Simulation summary

We ran r2SCAN on C on Si's site near the interface of SiO2 on the polar faces of 4H-SiC (1.3 Å into the amorphous SiO2 from interface 1, the Si face, (0001), of 4H-SiC against SiO2, at a site bonded to 4 O) (remark: one site in one model; shallow levels aren't counted) and found that its lowest-energy charge state throughout the 4H-SiC gap is 0.00 e.